{"formula": "Mo", "sg": "No. 229", "case": "free-standing (110) nanofilm (thickness 2.9 nm), 13 atomic layers, with 7.1 F atoms/nm² adsorbed in an ordered layer on the top face, 300 K, current along [1-1-1], by projection on atomic spheres", "xc": "r2SCAN", "G_surf/G_total (ballistic, surface states having over 75% of their weight within 5 Å of the surface) [%]": 12}